{"compound": "Ca-Pt-Cu compound CaPtCu4", "space_group": "P-6m2", "system": "(11-21)-oriented surface", "method": "r²SCAN", "E_surf [J m-2]": 1.4}
{"compound": "InAlTe2 (indium aluminum telluride)", "space_group": "P63mc", "system": "(10-17)-oriented surface", "method": "r²SCAN", "remark": "perhaps lowered by a distortion", "E_surf [J m-2]": 0.4}
{"compound": "InTh5Te4 (indium thorium telluride)", "space_group": "Pmma", "system": "(115)-oriented surface", "method": "r2SCAN+rVV10", "E_surf [J m-2]": 1.1}
{"compound": "Mn5As4", "space_group": "P-43m", "system": "(211) surface", "method": "r²SCAN", "E_surf [J m-2]": 0.9}
{"compound": "AsCeGeO6(10-11)", "space_group": "P312", "method": "r²SCAN", "remark": "may be polar", "E_surf [J m-2]": 1.1}
{"compound": "manganese monogermanide(10-11)", "space_group": "P63/mmc", "method": "r²SCAN", "E_surf [J m-2]": 1.3}
{"compound": "Pt-Al compound Pt3Al7", "space_group": "Im-3m", "system": "(211)-oriented surface", "method": "r²SCAN", "E_surf [J m-2]": 1.4}
{"compound": "Sr5O4(O2)", "space_group": "C2/m", "system": "(30-1) surface", "method": "r²SCAN", "E_surf [J m-2]": 0.5}
{"compound": "ZnAl4SiAs6", "space_group": "I-42d", "system": "(107) surface", "method": "r²SCAN", "E_surf [J m-2]": 0.9}
{"compound": "Mn-Co compound MnCo", "space_group": "Pm-3m", "system": "(210)-oriented surface", "method": "r²SCAN", "E_surf [J m-2]": 2.4}
{"compound": "Ge4Si5Sn(213)", "space_group": "I-4", "method": "r²SCAN", "remark": "may be polar", "E_surf [J m-2]": 1.3}
{"compound": "Ba4P2S(100)", "space_group": "Cc", "method": "r2SCAN+rVV10", "remark": "may be polar", "E_surf [J m-2]": 0.8}
{"compound": "GeMgO6Y2(11-2)", "space_group": "P21/c", "method": "r²SCAN", "E_surf [J m-2]": 1.5}
{"compound": "NbO6RbTe(010)", "space_group": "Imma", "method": "r²SCAN", "E_surf [J m-2]": 1.0}
{"compound": "Be5Cu4Li5NaS20SiSn4(100)", "space_group": "I-4", "method": "r²SCAN", "E_surf [J m-2]": 0.6}
{"compound": "Ta2Ir2AlSb (tantalum iridium aluminum antimonide)", "space_group": "I-42d", "system": "(110)-oriented surface", "method": "GGA-PBEsol", "E_surf [J m-2]": 2.4}
{"compound": "Cr3MnFe4Al8Si8", "space_group": "Cmm2", "system": "(010) surface", "method": "r²SCAN", "E_surf [J m-2]": 1.6}
{"compound": "Zr-Ta-Ru compound ZrTaRu2", "space_group": "Fm-3m", "system": "(111)-oriented surface", "method": "r²SCAN", "E_surf [J m-2]": 2.4}
{"compound": "BaO6SnTaTl(311)", "space_group": "F-43m", "method": "r²SCAN", "remark": "may be polar", "E_surf [J m-2]": 1.1}
{"compound": "GeLa3Se2(001)", "space_group": "Immm", "method": "r²SCAN", "E_surf [J m-2]": 0.8}
{"compound": "CCl2LaSc(001)", "space_group": "P21/m", "method": "r²SCAN", "E_surf [J m-2]": 0.0}
{"compound": "Pd-Cu-Hg compound Pd2Cu3Hg2", "space_group": "Cmmm", "system": "(010)-oriented surface", "method": "r²SCAN", "E_surf [J m-2]": 0.5}
{"compound": "TlAg16Ga7B8O32", "space_group": "P1", "system": "(010) surface", "method": "r²SCAN", "E_surf [J m-2]": 0.5}
{"compound": "HgI2Si(101)", "space_group": "Pmma", "method": "r2SCAN+rVV10", "E_surf [J m-2]": 0.1}